| crystal | symmetry | case | theory | remark | result |
|---|---|---|---|---|---|
| Ge6SSe2Te3 | C2 | - | DFT-PBE | - | formation enthalpy -0.13 eV per atom |
| TaHfSe4 | P2/m | +2.4% biaxial strain in the (100) plane | PBE+D3(BJ) | without LO-TO splitting | ω_max(Γ) 234 1/cm |
| BiSbTe3 | Cm | - | MACE-MPA-0 (machine-learned potential) | doubtful: it includes the strain energy of another functional's geometry | total energy with respect to the P2/m-ordered phase -1.155 meV/atom |
| LaYAl2O6 | R32 | +1.6% biaxial strain in the (0001) plane | DFT-PBEsol | - | lattice parameter a 5.400 Å; unit-cell edge length c 12.77 Å; theoretical density 5.838 g/cc; mean nearest-neighbour distance 2.004 Å; min. Y–1NN distance 2.294 Å; maximum first-shell Y–neighbour separation r_max 2.294 Å |